We ran rev-vdW-DF2 on an ordered monolayer of the thiol C7H8S (R-SH → RS* + H*, R = benzyl, H* on a surface anion) on pristine (10-10) face of AlN (2-molecule cell, 4.32 molecules/nm²) and found that its mean count of surface attachment bonds is 1.5 per molecule and its average adsorbate–substrate bond length d(S–Al) is 2.39 Å.